First-principles data

α-cristobalite SiO$_{2}$(101) with 2.4 trimethylsilyl-capped oxygen atoms and 2.4 OH groups per nm², band of the symmetric C-H stretch of CH3 bonded to Si (5 modes per cell) at the reacting site after the step O-H* + SiMe3(NMe2) → O-SiMe3* + HNMe2, cell covering 1.6 square nanometres by DFT (PBEsol) (remark: one of several forms of this termination; the product may have lower forms) → mean length of the stretching bonds 1.104 Å